Calculations on PdPt2Cu5 in I4/mmm, no. 139 with DFT (r2SCAN) yield a g(E_F) of 0.28 per eV per atom.
Calculations on Co2VO3(PO4) in Cm, no. 8 with r2SCAN+U yield an elastic tensor component C46 of -5.2 GPa.
With r2SCAN+rVV10, we obtain for ordered Cd0.75Zn0.25Se in P-43m, no. 215 a bulk elastic modulus of 57 GPa.
Calculations on LaMgAgSn2 in I-4m2 with DFT (r2SCAN) yield a tin 5s occupation number per atom of 1.5, an E_F-referenced center of mass of the occupied Sn 5s partial DOS of -7.98 eV, a tin 5p occupation number per atom of 3.3 and an E_F-referenced center of mass of the occupied Sn 5p partial DOS of -2.82 eV.
With DFT (r2SCAN), we obtain for AgBiVO5 in P-1, no. 2 a B/G of 2.33, a longitudinal wave velocity of 3.78 km s⁻¹, a shear wave velocity of 1.98 km s⁻¹, a Debye sound velocity v_D of 2.21 km s⁻¹, a Debye characteristic temperature of 270 K and a minimal lattice thermal conductivity (k_min) of 0.72 W/mK.
Calculations on CuAu6Zn8 in R-3, no. 148 with DFT (r2SCAN) yield a copper 3d occupation number per atom of 9.8, an E_F-referenced center of mass of the occupied Cu 3d partial DOS of -2.38 eV, a gold 5d occupation number per atom of 9.8, an E_F-referenced center of mass of the occupied Au 5d partial DOS of -5.09 eV, a zinc 3d occupation number per atom of 10 and an E_F-referenced center of mass of the occupied Zn 3d partial DOS of -7.46 eV.
Calculations on WGeAs in C2/m, no. 12 with DFT (r2SCAN) yield an electric field gradient (EFG) V_zz at tungsten nuclei of -19.0 ×10²¹ V/m², an asymmetry parameter of the electric field gradient at W of 0.37, an electric field gradient (EFG) V_zz at germanium nuclei of -6.79 ×10²¹ V/m², an asymmetry parameter of the electric field gradient at Ge of 0.75, an absolute value of the nuclear quadrupole coupling constant of germanium of 32.2 MHz and a Ge NQR frequency ν_NQR (highest line) of 5.11 MHz.
Calculations on NaCu3F8 in P-1 with DFT (r2SCAN) yield a formation energy of -2.02 eV per atom.